Computed values

[r2SCAN meta-GGA] CaEuSn4 [P2/m]: volume = 30.9 Å³/atom